Calculated properties

one H2O molecule on free-standing monolayer H-phase MoS2 with a hole of one hexagonal ring (three Mo and three S columns) was studied in rev-vdW-DF2 on r2SCAN+rVV10 geometries (remark: r2SCAN+rVV10 missed its lab check on the few such cases measured; the empty sheet may be in a higher spin state; one such state, which may not be the lowest), where its energy relative to the free gas when chemisorbed equals -1.74 eV.